Relaxed structures from a DFT study of the aqueous cleavage of the Si-Si bond of SiH(SiH3)F-SiH3 (a cluster model of silicon) by water (helped by H3PO4); 3 further explicit waters

They can include metastable forms and fragments. Learned potentials proposed many of the starting structures.

The reactants' complex (1 F, 18 H, 8 O, 1 P and 3 Si atoms, singlet), relaxed in B3LYP-D4 in a continuum of water:
31
pbc="F F F"
F 3.983 0.952 1.068
Si 2.446 0.44 0.654
Si 2.506 0.149 -1.673
Si 1.006 2.084 1.506
O -1.347 1.26 -1.81
O -2.085 -1.077 1.045
P -0.722 -1.448 0.357
O -0.995 -2.386 -0.865
O -0.026 -2.419 1.361
O 0.065 -0.229 -0.015
O -3.318 0.969 0.052
O 0.476 -1.402 3.696
O -1.385 -1.158 -3.098
H 2.351 -0.844 1.384
H 2.132 -1.24 -2.045
H 3.879 0.404 -2.198
H 1.586 1.092 -2.357
H 1.779 3.15 2.205
H 0.231 2.737 0.421
H 0.058 1.5 2.491
H -0.712 0.868 -1.163
H -0.949 2.088 -2.118
H -2.587 -0.276 0.657
H -1.132 -1.914 -1.765
H 0.178 -2.025 2.277
H -2.723 1.211 -0.7
H -4.163 0.72 -0.355
H 1.425 -1.21 3.764
H 0.049 -0.53 3.739
H -0.632 -1.257 -3.7
H -1.373 -0.211 -2.816

The products' complex (1 F, 18 H, 8 O, 1 P and 3 Si atoms, singlet), relaxed in B3LYP-D4 in a continuum of water:
31
pbc="F F F"
F -2.14 -2.389 -1.815
Si -1.47 -0.925 -2.184
Si -2.599 0.635 -0.822
Si 0.945 2.151 -2.715
O -0.804 -4.075 0.055
O 1.702 -1.055 2.884
P 0.691 -1.224 1.697
O 1.324 -1.074 0.354
O 0.065 -2.621 1.983
O -0.494 -0.205 1.918
O 0.336 2.307 1.727
O 0.137 -1.038 -1.973
O 2.577 1.373 3.079
H -1.71 -0.769 -3.635
H -3.202 -0.046 0.351
H -3.69 1.242 -1.631
H -1.688 1.711 -0.365
H -0.453 1.846 -3.108
H 1.879 1.275 -3.461
H 1.234 3.569 -3.046
H -1.305 -3.566 -0.609
H -0.069 -4.474 -0.437
H 2.103 -0.119 2.97
H 0.559 -1.028 -1.063
H -0.271 -3.162 1.182
H -0.226 2.987 2.134
H 0.446 2.582 0.802
H -0.241 0.761 1.82
H 1.11 1.948 -1.257
H 3.39 1.535 2.576
H 1.866 1.847 2.589

An intermediate (1 F, 18 H, 8 O, 1 P and 3 Si atoms, singlet), relaxed in B3LYP-D4 in a continuum of water:
31
pbc="F F F"
F -0.028 -0.9 -3.634
Si 0.226 0.089 -2.227
Si 2.528 0.418 -2.555
Si -1.308 1.773 -2.796
O -1.343 1.111 1.228
O 0.446 -2.246 1.508
P -1.024 -2.506 1.338
O -1.293 -3.402 0.031
O -1.417 -3.545 2.486
O -1.954 -1.324 1.335
O 0.349 1.341 3.316
O 0.488 1.145 -0.472
O 1.646 -0.042 1.402
H -0.209 -0.969 -1.287
H 2.883 1.855 -2.383
H 3.006 -0.004 -3.901
H 3.316 -0.343 -1.544
H -1.816 1.676 -4.194
H -0.691 3.12 -2.637
H -2.491 1.732 -1.89
H -0.62 1.186 0.454
H -0.836 1.293 2.066
H 1.152 -0.958 1.439
H -1.221 -2.903 -0.802
H -2.364 -3.761 2.531
H 0.667 2.213 3.602
H 0.123 0.863 4.131
H -1.6 0.103 1.273
H 0.834 2.046 -0.575
H 1.241 0.47 0.567
H 1.314 0.467 2.192

An intermediate (1 F, 18 H, 8 O, 1 P and 3 Si atoms, singlet), relaxed in B3LYP-D4 in a continuum of water:
31
pbc="F F F"
F -0.763 -2.041 -1.663
Si -0.43 -0.351 -2.211
Si -2.379 0.449 -1.154
Si 0.17 1.936 -2.939
O -1.829 -3.332 0.376
O 1.24 -1.02 3.235
P 0.428 -1.296 1.949
O 1.394 -1.675 0.806
O -0.531 -2.441 2.302
O -0.428 -0.068 1.527
O 0.886 2.116 1.073
O 1.085 -0.569 -1.392
O 2.652 1.079 2.995
H -0.566 -0.826 -3.62
H -3.105 -0.497 -0.26
H -3.338 0.845 -2.229
H -2.109 1.689 -0.374
H 1.2 2.04 -4.027
H 0.716 2.821 -1.848
H -1.009 2.695 -3.468
H -1.474 -2.841 -0.409
H -2.763 -3.075 0.442
H 1.866 -0.19 3.177
H 1.242 -1.235 -0.145
H -1.11 -2.835 1.498
H 0.412 2.907 1.377
H 1.072 2.276 0.131
H 0.064 0.798 1.312
H 1.682 0.194 -1.389
H 3.544 0.901 2.656
H 2.182 1.55 2.27

An intermediate (1 F, 18 H, 8 O, 1 P and 3 Si atoms, singlet), relaxed in B3LYP-D4 in a continuum of water:
31
pbc="F F F"
F -2.591 -1.984 -3.005
Si -2.05 -1.405 -1.573
Si -3.095 0.679 -1.269
Si 0.741 1.571 -2.166
O 3.192 -0.013 0.051
O 1.24 -1.413 2.827
P 0.282 -1.757 1.745
O 1.021 -1.954 0.374
O -0.466 -3.095 2.116
O -0.873 -0.721 1.513
O -0.008 1.779 1.377
O -0.411 -1.31 -1.652
O 2.308 0.889 2.252
H -2.393 -2.454 -0.587
H -4.555 0.455 -1.085
H -2.895 1.534 -2.467
H -2.562 1.371 -0.072
H 2.239 1.742 -1.917
H 0.269 2.615 -1.153
H 0.63 2.432 -3.408
H 2.58 -0.775 0
H 2.925 0.57 -0.686
H 1.957 0.008 2.621
H 0.463 -1.754 -0.461
H -1.087 -3.439 1.448
H -0.529 2.431 1.873
H 0.047 2.119 0.458
H -0.588 0.242 1.422
H -0.011 -0.348 -1.905
H 2.749 0.605 1.352
H 1.47 1.381 1.978

An intermediate (1 F, 18 H, 8 O, 1 P and 3 Si atoms, singlet), relaxed in B3LYP-D4 in a continuum of water:
31
pbc="F F F"
F -1.109 -2.303 -1.873
Si -0.9 -0.708 -2.2
Si -2.635 0.463 -1.121
Si 0.533 2.717 -2.211
O -1.612 -3.692 0.558
O 1.561 -1.025 3.041
P 0.603 -1.317 1.869
O 1.45 -1.588 0.592
O -0.203 -2.552 2.292
O -0.376 -0.149 1.591
O 0.79 2.04 1.045
O 0.6 -0.424 -1.547
O 2.828 1.131 2.699
H -0.859 -0.635 -3.675
H -3.256 -0.428 -0.107
H -3.662 0.844 -2.125
H -2.109 1.68 -0.461
H 1.445 3.177 -3.334
H -0.165 4.03 -1.908
H -0.571 2.081 -3.06
H -1.458 -3.268 -0.308
H -1.349 -4.62 0.442
H 2.139 -0.156 2.933
H 1.13 -1.151 -0.27
H -0.784 -3.036 1.561
H 0.329 2.829 1.375
H 0.846 2.158 0.045
H 0.052 0.766 1.353
H 0.837 0.555 -1.486
H 3.671 1.001 2.235
H 2.235 1.583 2.052

An intermediate (1 F, 18 H, 8 O, 1 P and 3 Si atoms, singlet), relaxed in B3LYP-D4 in a continuum of water:
31
pbc="F F F"
F 0.031 -3.98 2.822
Si 0.146 -2.503 2.008
Si -0.88 -2.955 -0.048
Si 2.452 -2.1 1.997
O 0.98 1.201 -3.397
O -1.75 0.891 1.411
P -0.188 0.882 1.182
O 0.185 1.983 0.195
O 0.374 1.236 2.635
O 0.35 -0.472 0.83
O -1.269 2.099 -2.138
O 2.181 1.682 -1.225
O -3.213 0.744 -0.747
H -0.643 -1.659 2.933
H 0.07 -2.738 -1.17
H -2.062 -2.081 -0.262
H -1.351 -4.368 -0.136
H 3.21 -3.195 2.671
H 2.787 -0.834 2.701
H 2.963 -2.008 0.604
H 1.765 1.464 -2.157
H 0.92 0.251 -3.586
H -0.778 2.178 -1.282
H -2.643 1.247 -1.379
H 0.124 2.115 2.968
H 0.077 1.473 -3.088
H -1.504 3.006 -2.39
H 2.676 2.517 -1.302
H 1.347 1.833 -0.561
H -2.329 0.827 0.579
H -4.027 1.265 -0.666

An intermediate (1 F, 18 H, 8 O, 1 P and 3 Si atoms, singlet), relaxed in B3LYP-D4 in a continuum of water:
31
pbc="F F F"
F 0.722 2.919 -1.325
Si 1.718 1.577 -0.937
Si 1.205 1.484 1.352
Si 0.935 0.144 -2.624
O -2.088 -0.726 2.761
O -0.184 -1.006 -0.08
P 0.328 -2.287 0.645
O -0.118 -2.233 2.142
O -0.386 -3.552 -0.011
O 1.791 -2.447 0.474
O -2.036 2.614 -0.762
O 3.222 -0.246 -0.328
O -2.472 0.115 0.168
H 3.045 2.168 -1.231
H 1.875 2.647 2.005
H 1.659 0.257 2.044
H -0.255 1.651 1.559
H -0.547 0.185 -2.703
H 1.398 -1.259 -2.532
H 1.444 0.695 -3.916
H -2.853 -1.23 3.081
H -2.369 -0.338 1.899
H -1.133 -0.645 0.023
H -0.925 -1.645 2.394
H -1.349 -3.602 0.124
H -1.103 2.768 -1.01
H -2.542 2.804 -1.567
H 3.814 -0.509 -1.05
H 2.743 -1.071 -0.065
H -2.339 1.039 -0.183
H -3.199 -0.27 -0.346
